GGA-PBEsol gives PbSrBiSbO₆ (#216) (remark: without LO-TO splitting) a highest phonon wavenumber at q = 0 (without LO–TO splitting) of 733 cm^-1. rigid-ion Morse (force field) predicts that Ba₂Ca₄TiO₈ (#139) (remark: without LO-TO splitting) has a highest phonon wavenumber at q = 0 (without LO–TO splitting) of 668 cm^-1. PET-OMat-S (machine-learned potential) gives TaMoIrRh (Pmmm) (remark: without LO-TO splitting) a highest phonon wavenumber at q = 0 (without LO–TO splitting) of 210 cm^-1. PET-OMAD-S (machine-learned potential) predicts that Ba₃LaAg₄ (#166) (remark: without LO-TO splitting) has a highest phonon wavenumber at q = 0 (without LO–TO splitting) of 96 cm^-1.